Calculated properties

| crystal | symmetry | functional | E_form [eV atom⁻¹] |
|---|---|---|---|
| trigonal ScAuS₂ | P3m1 | PBEsol | -1.10 |